Computed values

[r2SCAN meta-GGA] Ba5CAs2 (I41/a): energy of formation = -0.85 eV per atom
[r2SCAN+rVV10] zinc tin tungsten selenide ZnSnWSe5 (C2): energy of formation = -0.55 eV per atom
[HSE06 hybrid DFT] strontium molybdenum oxide Sr2MoO4 (I4/mmm): energy of formation = -2.55 eV per atom
[r2SCAN meta-GGA] scandium gallium nitride ScGaN2 (Pmn21): energy of formation = -1.32 eV per atom
[r2SCAN meta-GGA] barium iridium telluride BaIrTe3 (P4/nmm): energy of formation = -0.72 eV per atom
[r2SCAN+rVV10] lanthanum gold selenide LaAuSe (P63/mmc): energy of formation = -1.48 eV per atom
[r2SCAN+U] lutetium nickel oxide Lu2NiO4 (P21): energy of formation = -3.09 eV per atom
[r2SCAN+U+rVV10] vanadium oxide V2O5 (P4/nmm): energy of formation = -2.27 eV per atom [observed: V2O5 (orthorhombic, Pmmn): formation enthalpy -1551 kJ/mol (298 K)]
[r2SCAN meta-GGA] indium ruthenium oxide In2RuO6 (P42/mnm): energy of formation = -1.35 eV per atom
[r2SCAN+U+rVV10] SnVF4 (P63/mmc): energy of formation = -2.52 eV per atom
[r2SCAN meta-GGA] silver boride Ag3B2 (P-3): energy of formation = 0.13 eV per atom
[r2SCAN meta-GGA] GeO6Y2Zn (Pca21): energy of formation = -2.84 eV per atom